First-principles data

rev-vdW-DF2 run on CdGeI₄ in C2/m, no. 12 finished: volume per atom = 36.1 Å³/atom